Computed values

formula & symmetry & case & theory & formation energy per atom [eV per atom] & expt. \\
\hline
copper niobium telluride (CuNbTe$_{2}$) & P6$_{3}$mc & - & r²SCAN+rVV10 & -0.33 & - \\
neodymium oxide & P$\bar{3}$m1 & spin-restricted & GGA-PBE & -3.29 & Nd2O3 (P-3m1): formation enthalpy -442 kcal/mol (298 K) \\
Cl2 F5 In1 Sc2 & P4/mmm & - & r²SCAN+rVV10 & -3.38 & - \\
K3Fe2Cl9 & C2 & - & r²SCAN+U+rVV10 & -1.59 & - \\